Simulation summary

When a neutral Ag-on-Co antisite defect (Ag_{Co}) (next to 4 Ag, 6 Co and 2 Ni) in AgNi3Co4 (space group No. 10) (32-atom host supercell) is calculated with r2SCAN, the average displacement of first-nearest-neighbor atoms away from the defect site is 0.058 Å and the largest atomic shift in the host crystal is 0.098 Å.
We ran r2SCAN+rVV10 on a neutral Te vacancy (V_{Te}) (site 5 of 6) in ordered MoS0.25Se0.25Te1.5 (space group No. 8) (24-atom host supercell) and found that its average displacement of first-nearest-neighbor atoms away from the defect site is -0.090 Å and its largest atomic shift in the host crystal is 0.134 Å.
When a neutral Be vacancy (V_{Be}) (12-fold site) in TiBe12 (space group No. 12) (26-atom host supercell) is calculated with r2SCAN, the average displacement of first-nearest-neighbor atoms away from the defect site is 0.013 Å and the largest atomic shift in the host crystal is 0.113 Å.
We ran r2SCAN on a neutral Ti vacancy (V_{Ti}) (next to 12 Ti) in CuTi3 (space group No. 123) (32-atom host supercell) and found that its average displacement of first-nearest-neighbor atoms away from the defect site is 0.005 Å and its largest atomic shift in the host crystal is 0.026 Å.
We ran r2SCAN on a neutral Sn vacancy (V_{Sn}) in SnTl2MgS4 (space group No. 121) (32-atom host supercell) (remark: doubtful: the cell's symmetry or starting geometry may have kept it from a lower structure) and found that its average displacement of first-nearest-neighbor atoms away from the defect site is 0.233 Å and its largest atomic shift in the host crystal is 0.973 Å.
When a neutral Cl vacancy (V_{Cl}) (site 1 of 3) in AlCsCl4 (space group No. 62) (24-atom host supercell) is calculated with HSE06, the average displacement of first-nearest-neighbor atoms away from the defect site is -0.125 Å and the largest atomic shift in the host crystal is 0.304 Å.
When a neutral Ga-on-P antisite defect (Ga_{P}) (site 1 of 6) in Ga5InP6 (space group No. 6) (24-atom host supercell) is calculated with r2SCAN, the average displacement of first-nearest-neighbor atoms away from the defect site is 0.062 Å and the largest atomic shift in the host crystal is 0.116 Å.
We ran r2SCAN on a neutral In-on-As antisite defect (In_{As}) (site 2 of 2) in ordered In0.5Ga0.5As (space group No. 21) (24-atom host supercell) and found that its average displacement of first-nearest-neighbor atoms away from the defect site is 0.119 Å and its largest atomic shift in the host crystal is 0.177 Å.
We ran r2SCAN on a neutral Ni vacancy (V_{Ni}) (next to 4 Co, 2 Fe, 4 Ni and 2 Pd) in Ni4PdCo2Fe (space group No. 115) (32-atom host supercell) and found that its average displacement of first-nearest-neighbor atoms away from the defect site is -0.017 Å and its largest atomic shift in the host crystal is 0.072 Å.
We ran r2SCAN on a neutral N vacancy (V_{N}) (next to 2 Mo and 3 Ta) in MoTa2N3 (space group No. 26) (24-atom host supercell) and found that its average displacement of first-nearest-neighbor atoms away from the defect site is -0.058 Å and its largest atomic shift in the host crystal is 0.199 Å.
When a neutral Mo vacancy (V_{Mo}) (site 2 of 3) in Mo3TiSe4Te4 (space group No. 156) (36-atom host supercell) is calculated with r2SCAN+rVV10, the average displacement of first-nearest-neighbor atoms away from the defect site is 0.067 Å and the largest atomic shift in the host crystal is 0.235 Å.
We ran r2SCAN on a neutral P-on-N antisite (site 1 of 2) in Al5N4P (space group I-4m2) (50-atom cell) and found that its average displacement of first-nearest-neighbor atoms away from the defect site is 0.333 Å and its largest atomic shift in the host crystal is 0.455 Å.
We ran r2SCAN on a neutral H vacancy (V_{H}) in SrLi2AsH (space group No. 63) (40-atom host supercell) and found that its average displacement of first-nearest-neighbor atoms away from the defect site is 0.026 Å and its largest atomic shift in the host crystal is 0.072 Å.
We ran r2SCAN on a neutral Au-on-Ag antisite defect (Au_{Ag}) in Al2Ag3Au3 (space group No. 189) (24-atom host supercell) and found that its average displacement of first-nearest-neighbor atoms away from the defect site is 0.003 Å and its largest atomic shift in the host crystal is 0.049 Å.
When a neutral Ca vacancy in CaPdPtGe2 (space group I-4m2) (25-atom cell) is calculated with PBEsol, the average displacement of first-nearest-neighbor atoms away from the defect site is 0.001 Å and the largest atomic shift in the host crystal is 0.064 Å.
When a neutral Bi vacancy (V_{Bi}) in BiCa (space group No. 123) (32-atom host supercell) is calculated with r2SCAN, the average displacement of first-nearest-neighbor atoms away from the defect site is -0.067 Å and the largest atomic shift in the host crystal is 0.325 Å.
We ran r2SCAN on a neutral Al vacancy (V_{Al}) (next to 3 As and 1 Sb) in ordered Ga0.5Al0.5As0.5Sb0.5 (space group No. 156) (36-atom host supercell) and found that its average displacement of first-nearest-neighbor atoms away from the defect site is -0.477 Å and its largest atomic shift in the host crystal is 1.988 Å.
We ran PBEsol on a neutral Cr-on-Cu antisite in Cu2Cr3SbSe8 (space group R-3m) (28-atom cell) and found that its average displacement of first-nearest-neighbor atoms away from the defect site is 0.018 Å and its largest atomic shift in the host crystal is 0.088 Å.
We ran r2SCAN on a neutral Hf vacancy (V_{Hf}) in AlAuHf (space group No. 194) (36-atom host supercell) (remark: doubtful: the cell's symmetry or starting geometry may have kept it from a lower structure) and found that its average displacement of first-nearest-neighbor atoms away from the defect site is -0.121 Å and its largest atomic shift in the host crystal is 0.455 Å.
When a neutral Ge-on-Co antisite defect (Ge_{Co}) (site 2 of 2) in CoGeO3 (space group No. 15) (40-atom host supercell) is calculated with HSE06, the average displacement of first-nearest-neighbor atoms away from the defect site is 0.111 Å and the largest atomic shift in the host crystal is 0.241 Å.
When a neutral O vacancy (site 2 of 4) in MgZn7O8 (space group C2) (32-atom cell) is calculated with r2SCAN, the average displacement of first-nearest-neighbor atoms away from the defect site is -0.213 Å and the largest atomic shift in the host crystal is 0.230 Å.
When a neutral Si vacancy (V_{Si}) in CuZrSiP (space group No. 129) (32-atom host supercell) is calculated with r2SCAN, the average displacement of first-nearest-neighbor atoms away from the defect site is 0.015 Å and the largest atomic shift in the host crystal is 0.055 Å.
We ran r2SCAN on a neutral Hf vacancy (V_{Hf}) (next to 4 C and 2 N) in Ta2Hf2C3N (space group No. 47) (32-atom host supercell) and found that its average displacement of first-nearest-neighbor atoms away from the defect site is 0.051 Å and its largest atomic shift in the host crystal is 0.102 Å.
We ran r2SCAN on a neutral Cu vacancy (V_{Cu}) in AlCuPt2 (space group No. 139) (32-atom host supercell) and found that its average displacement of first-nearest-neighbor atoms away from the defect site is -0.030 Å and its largest atomic shift in the host crystal is 0.033 Å.